At the r2SCAN level, Pt substituting for Pd in SrPd2GeP in I4mm (1 in 10) shows an energy of substitution of -0.05 eV.
At the r²SCAN+D4 level, Cd at the Zn position in pyrite-type zinc peroxide (1 in 16) shows an energy of substitution of 0.97 eV.
According to SevenNet-l3i5 (machine-learned potential), K at the Nb position in cubic pyrochlore calcium pyroniobate (1 in 8) has an energy of substitution of 10.86 eV.
At the PET-OMat-S (machine-learned potential) level, La at the Y position in perovskite yttrium scandate (1 in 8) shows an energy of substitution of 0.25 eV.